Calculated properties

Q: What does rev-vdW-DF2//r2SCAN+rVV10 give for the reaction SiH3CH3(g) → SiH2CH3* + H* (dissociative adsorption) at two bonded surface atoms (bare Si and bare Si) on hydrogen-passivated silicon (110) surface outside the reaction site (1.25 nm² cell) (remark: r2SCAN+rVV10 missed its lab check on barriers)?
A: The activation barrier from the adsorbed state is 0.42 eV, the ΔETS with reactants at infinite separation as reference is -0.04 eV, the reverse barrier is 2.13 eV and the overall reaction barrier, maximum energy rise from any state to a subsequent state is 0.42 eV.

Task: estimate the RPBE//r2SCAN+rVV10 result for the reaction SiH3CH3(g) → SiH2CH3* + H* (dissociative adsorption) at two neighbouring top atoms (bare C and bare C) on otherwise H-covered (000-1) surface of 4H-SiC (0.98 nm² cell) (remark: r2SCAN+rVV10 missed its lab check on barriers; a spin crossing wasn't calculated; its electronic state is in doubt).
Answer: activation barrier from the adsorbed state 0.33 eV, ΔETS with reactants at infinite separation as reference 0.48 eV, reverse barrier 3.94 eV and overall reaction barrier, maximum energy rise from any state to a subsequent state 0.48 eV

Q: What does HSE06-D3(BJ)//r2SCAN+rVV10 give for the etch step (*N)2(*NH)Si(OH) + HF(g) + H2O(g) → (*N)2(*NH)SiF + H2O(g) + H2O(g) (HF replacing OH, with H2O as the proton's relay) on (0001)-oriented β-Si3N4 covered by NH2 and NH species at respective areal densities of 6.0 and 6.0 per nm² (1.50 nm² cell) (remark: r2SCAN+rVV10 missed its lab check on barriers; a higher saddle may lie on the way)?
A: The energy barrier from the adsorbed reactants to the transition state is 1.81 eV, the saddle-point energy relative to the separated-reactant asymptote is 0.54 eV and the reverse activation barrier with respect to the adsorbed final state is 1.71 eV.

Task: estimate the ωB97M-V//r2SCAN+rVV10 result for the etch step (*O)3Si(OH) + FNO(g) → (*O)3SiF + OH(NO)(g) (FNO replacing OH) on amorphous SiO2 with a surface OH concentration of 4.1 × 10¹⁴ cm⁻² (at a site where one Si atom starts bonded to O at 1.59, O at 1.61, O at 1.64, O at 1.65 Å, 1.45 nm² cell) (remark: r2SCAN+rVV10 missed its lab check on barriers; a lower path may exist; one patch of a glass that a learned potential made; one site of one small amorphous model; the saddle may be that of another motion; the surface is metastable, as it has a lower form).
Answer: intrinsic activation energy (relative to the adsorbed reactant) 0.68 eV, saddle-point energy relative to the separated reactants 0.24 eV, reverse barrier height referenced to the adsorbed products 0.99 eV and effective barrier including desorption, defined as the largest rise from any state to a later state 0.68 eV

Q: What does HSE06-D3(BJ)//r2SCAN+rVV10 give for the reaction Cl* + H* → HCl(g) (recombinative desorption) at two neighbouring atoms of a step's edge (Si-Cl and Ge-H) on otherwise hydrogen-covered silicon (001)-(2×1) surface with SB steps in the nonrebonded configuration (4.73 nm² cell) (remark: r2SCAN+rVV10 missed its lab check on barriers; a spin crossing wasn't calculated; a state with two lone dangling bonds may have a lower, spin-polarized form; its electronic state is in doubt; no saddle was found)?
A: The activation barrier is 2.86 eV.

Q: What does r2SCAN+rVV10 give for the ligand transfer F* + SiCl4 → Cl* + SiFCl3, which hands Cl to a top Hf atom (originally bonded to 5 F and 3 O; already with 1 Cl in place of as many F) on fluorinated m-HfO2(-111), F areal density 18.3 × 10¹⁴ cm⁻² (1.31 nm² cell) (remark: this method missed its lab check on barriers; a higher saddle may lie on the way; the starting surface has a lower form; the surface is metastable, as it has a lower form)?
A: The intrinsic activation energy (relative to the adsorbed reactant) is 1.23 eV, the saddle-point energy relative to the separated reactants is 0.78 eV, the reverse barrier height referenced to the adsorbed products is 0.49 eV and the effective barrier including desorption, defined as the largest rise from any state to a later state is 1.71 eV.

Q: What does HSE06-D3(BJ)//r2SCAN+rVV10 give for the reaction O-H* + Hf(MeCp)2Me(OMe) → O-Hf(MeCp)2(OMe)* + CH4 (Hf(MeCp)2Me(OMe) = methoxo(methyl)bis(methylcyclopentadienyl)hafnium) on hydroxylated ZrO2(-111) in the monoclinic phase, with 4.5 bridging OH/nm² (1.33 nm² cell) (remark: r2SCAN+rVV10 missed its lab check on barriers; includes a rearrangement of the surface; other bonds change too)?
A: The Ea from the adsorbed state is 0.69 eV.

Task: estimate the RPBE//r2SCAN+rVV10 result for the reaction C6H9* + H2 → hexyne + H* at a full inhibitor layer of 3-hexyne (bound by hexyne → C6H9* + ½ H2; 2.8 per nm²) on bare TiN(100) slab (1.78 nm² cell) (remark: r2SCAN+rVV10 missed its lab check on layers' densities and losses).
Answer: Ea from the adsorbed state 0.49 eV, ΔE‡ relative to the separated reactants 0.54 eV, final-state energy with products adsorbed, relative to reactants at infinite separation -0.27 eV, reaction energy from the separated reactants to the separated products -1.11 eV and gaseous product desorption energy -0.84 eV

Task: estimate the RPBE//r2SCAN+rVV10 result for the reaction O-GaMe2* → O-Ga(CH2)* + CH4 (hydrogen transfer between ligands; following O-H* + GaMe3 → O-GaMe2* + CH4; the grafted Ga is bonded to one O and one OH of the surface) on hydroxylated beta-Ga2O3 (010) surface with 5.8 terminal and 5.8 bridging OH groups per square nanometre (1.37 nm² cell) (remark: not checked against measurements; a lower path may exist; other bonds change too).
Answer: activation barrier 2.55 eV and Eb,rev referenced to the adsorbed products 2.81 eV

Task: estimate the rev-vdW-DF2//r2SCAN+rVV10 result for the reaction O-H* + SnI4 → O-SnI3* + HI (first ligand exchange) on wurtzite-phase ZnO(0001) ALD starting surface with 5.6 bridging hydroxyls (OH) per nm² (1.08 nm² cell) (remark: r2SCAN+rVV10 missed its lab check on barriers; the polar slab has an unscreened field).
Answer: activation barrier relative to an intermediate 2.10 eV, ΔETS with reactants at infinite separation as reference -0.82 eV, backward barrier from an intermediate 0.86 eV and energetic span of the reaction path, desorption included (largest rise from any state to a later one) 2.15 eV

Q: What does optB88-vdW//r2SCAN+rVV10 give for the reaction O-H* + SiMe2(nOct)(NMe2) → O-SiMe2(nOct)* + HNMe2 (SiMe2(nOct)(NMe2) = (dimethylamino)dimethyl(octyl)silane) on a-Al2O3 with an OH site density of 7.2 sites/nm² (2.22 nm² cell) (remark: r2SCAN+rVV10 missed its lab check on barriers; a lower path may exist; crowded by its periodic images; one patch of a glass that a learned potential made; the slab has a lower form)?
A: The Ea from the adsorbed state is 1.22 eV.